Simulation summary

[DFT (LDA)] PdU₂C₂ (I4/mmm): mean density of states in a window of roughly ±0.2 eV centred on EF = 1.981 states/eV per atom, spin polarisation in the vicinity of the Fermi level = 62.05 %, VRH shear modulus G = 43.55 GPa, isotropic Young's modulus in the Voigt–Reuss–Hill (VRH) scheme = 120.9 GPa, C11 = 215.2 GPa, C12 = 184.1 GPa
[rev-vdW-DF2] ZrTeSe₂ (Pm), lattice fixed to that of ZrTeS₂: mean density of states in a window of roughly ±0.2 eV centred on EF = 0.205 states/eV per atom
[MS1] SnPb₃Se₂Te₂ (P4/mmm), ε_[110] = +0.75%, uniaxial: volume = 31 Å³/atom
[BEEF-vdW] ε-indium sulphide, shear strain of +3.6% between the [112̄0] and [11̄00] directions: effective mass of electrons = 0.09 m0
[v2-sregTM] Ni₅Ir (P6̄2m): net magnetic moment μ = 0.7 μ_B/atom
[HSE06+D3(BJ)] Re₂Nb₂S₅Te₃ (P3m1), (0001)-plane biaxial strain: +2%, cell clamped out of plane: mean density of states in a window of roughly ±0.4 eV centred on EF = 0.400 states/eV per atom
[PET-MAD-S 1.6 (machine-learned potential)] HgCdSeTe (P3m1), -1.2% uniaxial strain along [1-100]: volume = 32 Å³/atom
[DFT-PBEsol] Co₃Ti₃Ge₂Si (P6̄2m), ε_[112̄0] = -1%, uniaxial: average strain perpendicular to the loading direction = 0.306 %